Computed values

O-substituted GaP (F-43m, 3.12% O occupancy on the P site, 7.7×10²⁰ cm⁻³), periodic dopants in charge state q = 0, undoped lattice parameters from r2SCAN, w/o SOC by r2SCAN meta-GGA (remark: not checked against measurements) => calculated mean energy of the impurity band in the gap (above the valence band edge) 1.28 eV, calculated bottom of the impurity band in the gap (above the valence band edge) 0.79 eV, calculated top of the impurity band in the gap (above the valence band edge) 1.41 eV, filling of the impurity band in the gap 50 %, share on O of the impurity band in the gap 8 %, share on O's neighbors of the impurity band in the gap 37 %
Zn₂SnO₄ (P₄₁₂₂) with Ge replacing 6.25% of the Zn atoms, i.e. 1.5×10²¹ Ge atoms per cm³, periodically repeated neutral dopants, site with 4 O neighbors and point symmetry 2, r2SCAN lattice constants of the pristine host, no SOC by r2SCAN meta-GGA (remark: not checked against measurements; another form is close in energy, and other methods may prefer it) => calculated mean energy of the impurity band in the gap (above the valence band edge) 1.72 eV, calculated bottom of the impurity band in the gap (above the valence band edge) 1.19 eV, calculated top of the impurity band in the gap (above the valence band edge) 1.82 eV, filling of the impurity band in the gap 100 %, share on Ge of the impurity band in the gap 28 %, share on Ge's neighbors of the impurity band in the gap 45 %
α-Ga2O3 (R-3c) with Sb on 1.56% of the Ga sites (6.5×10²⁰ cm⁻³), periodic array of neutral dopants, at the undoped r2SCAN lattice, no spin-orbit coupling by r2SCAN meta-GGA (remark: not checked against measurements) => calculated mean energy of the impurity band in the gap (above the valence band edge) 2.53 eV, calculated bottom of the impurity band in the gap (above the valence band edge) 2.43 eV, calculated top of the impurity band in the gap (above the valence band edge) 2.55 eV, filling of the impurity band in the gap 100 %, share on Sb of the impurity band in the gap 34 %, share on Sb's neighbors of the impurity band in the gap 52 %